Computed values

Calculations on the solution-phase equilibrium C2H4NO2⁻ + [VO(H2O)5]²⁺ ⇌ [VO(C2H4NO2)(H2O)3]⁺ + 2 H2O (solvent: water) (ligand, in any protonation state: glycinate) with ωB97M-V/SMD//B3LYP-D4 with no outer waters (remark: this method missed its lab check; the method's mean absolute error on like measurements is 9.3 log units) yield a log10 of the stability constant at 25 °C of 19.5 and a standard-state reaction Gibbs free energy (25 °C) of -111.2 kJ/mol.
With PBE0-D3(BJ)/SMD//B3LYP-D4 with 12 explicit outer waters, we obtain for the reaction [Ru(C3H4N2)(H2O)5]²⁺ + C3H4N2 ⇌ [Ru(C3H4N2)2(H2O)4]²⁺ + H2O in aqueous solution (ligand, in any protonation state: imidazole) (remark: the same calculation in ωB97M-V/SMD missed its lab check; the method's mean absolute error on like measurements is 3.3 log units) a log10 of the stability constant at 25 °C of 8.5.
Calculations on the aqueous equilibrium [Ba(H2O)9]²⁺ + C2H4NO2⁻ ⇌ [Ba(C2H4NO2)(H2O)8]⁺ + H2O (ligand, in any protonation state: glycinate) with ωB97M-V/SMD//B3LYP-D4 with no outer waters (remark: this method missed its lab check; the method's mean absolute error on like measurements is 9.3 log units) yield a log10 of the stability constant at 25 °C of 2.9 and a standard-state reaction Gibbs free energy (25 °C) of -16.5 kJ/mol.
With ωB97M-V/SMD//B3LYP-D4 with no outer waters, we obtain for the binding of the H3SiO4⁻ anion to [La(H3SiO4)(H2O)7]²⁺ yielding [La(H3SiO4)2(H2O)6]⁺ + H2O in water (ligand, in any protonation state: silicate) (remark: this method missed its lab check; the method's mean absolute error on like measurements is 9.3 log units) a log10 of the stability constant at 25 °C of 8.0 and a standard-state reaction Gibbs free energy (25 °C) of -45.8 kJ/mol.